First-principles data

When a (001) film of ThN (about 13 Å thick, with Sc for the outermost Th) is calculated with HISS, the E_vac − E_F is 2.24 eV.
When the tetragonal Ca3Ag2Zn (101) surface (space group #123) (13.8 Å thick film) is calculated with r2SCAN+SOC, the E_vac − E_F is 3.11 eV.
We ran hybrid DFT (HSE06) on a (001) surface slab of ZrNb2Mo2 (film thickness ~9 Å, plane indexed on the ordered lattice, Cr replacing the outermost Mo atoms) (remark: doubtful) and found that its E_vac − E_F is 4.03 eV.
When a (100) surface slab of TiSiSb (film thickness ~9 Å, plane indexed on the ordered lattice, Zr replacing the outermost Ti atoms) is calculated with DFT (PBEsol), the E_vac − E_F is 3.99 eV.
We ran DFT (PBEsol) on a (100) film of YTe2 (about 11 Å thick, with S for the outermost Te) and found that its E_vac − E_F is 5.72 eV.
When the (110) surface of Ti3Fe2Pd (space group P4/mmm) (10.1 Å film) is calculated with optB86b-vdW, the E_vac − E_F is 4.43 eV.
We ran DFT (PBEsol) on a (10-10) film of YNb2B6 (about 14 Å thick ({11-20} on the underlying hexagonal axes), with Cr for the outermost Nb) and found that its E_vac − E_F is 5.73 eV.
We ran hybrid DFT (HSE06) on the (0001) surface of YHg3 (space group P63/mmc) (9.7 Å film) and found that its E_vac − E_F is 3.96 eV.
We ran hybrid DFT (HSE06) on the (001) surface of BaNiGa2 (space group Cmcm) (3.5 Å film) (remark: doubtful: the k-mesh, or the interpolation on it, may be too coarse) and found that its E_vac − E_F is 2.97 eV.
We ran DFT (PBEsol) on the (100) surface of Ta3Mo5 (space group I4mm) (4.5 Å film) and found that its E_vac − E_F is 4.56 eV.
When a (11-20) surface slab of Ba6Pd2Zn (film thickness ~8 Å, plane indexed on the ordered lattice, La replacing the outermost Ba atoms) is calculated with vdW-DF3-opt2, the E_vac − E_F is 2.64 eV.
When the hexagonal Cr2MoVN4 (11-20) surface (space group #187) (5.5 Å thick film) is calculated with hybrid DFT (HSE06), the E_vac − E_F is 4.22 eV.
When a free-standing 2D crystal of monoclinic Zr2TaS6 (space group #12) (1-layer) is calculated with DFT (r2SCAN) (remark: doubtful), the E_vac − E_F is 5.31 eV.
When a (110) surface slab of Ba3Pd2Ge4 (film thickness ~8 Å, plane indexed on the ordered lattice) is calculated with DFT (PBEsol), the E_vac − E_F is 3.16 eV.
We ran vdW-DF-C09 on the perovskite YRuO3 (100) surface (8.7 Å thick film) (remark: doubtful) and found that its E_vac − E_F is 4.37 eV.
When the tetragonal V3W3N4 (110) surface (space group #99) (6.1 Å thick film) is calculated with MS-B86bl, the E_vac − E_F is 3.66 eV.
When the tetragonal FeRh2Ge (100) surface (space group #139) (4.0 Å thick film) is calculated with DFT (r2SCAN), the E_vac − E_F is 4.48 eV.
When the (110) surface of Ta4Rh5In (space group P4/mmm) (6.1 Å film) is calculated with DFT (r2SCAN), the E_vac − E_F is 4.50 eV.
We ran mBEEF on the (110) surface of TiV2Mo (space group F-43m) (8.6 Å film) and found that its E_vac − E_F is 4.56 eV.
We ran HISS on a (001)-oriented surface of orthorhombic cobalt monogermanide (CoGe) (space group #62) (12.1 Å thick film) and found that its E_vac − E_F is 4.62 eV.
When the tetragonal Co2ZrGe2 (100) surface (space group #139) (7.5 Å thick film) is calculated with HISS+SOC (remark: doubtful: the cells may be in different spin or electronic states, so their differences needn't come from the stated change), the E_vac − E_F is 4.53 eV.
When the orthorhombic MgYRh (001) surface (space group #62) (12.7 Å thick film) is calculated with optB88-vdW, the E_vac − E_F is 3.27 eV.
When the (0001) surface of PuCl3 (space group P63/m) (8.3 Å film) is calculated with DFT (PBEsol) (remark: doubtful), the E_vac − E_F is 5.39 eV.
We ran hybrid DFT (HSE06) on the orthorhombic Sc6Au5Ga (010) surface (space group #65) (21.4 Å thick film) and found that its E_vac − E_F is 3.81 eV.